Computed values

Crystal	Case	Theory	Remark	Transition level below conduction band (0/-2) [eV]	Transition level below conduction band (0/-1) [eV]	Transition level below conduction band (-1/-2) [eV]
molecular O2 at an interstitial site in a-InGaZnO4 with a reduced density of 5.24 g/cm³	adjacent to a void, where the charge 0 state is a triplet O2 molecule with no metal bound to either O	r2SCAN	a learned potential made the glass; not checked against measurements, and a related check on crystals missed; one site in one model	0.13	-0.34	0.61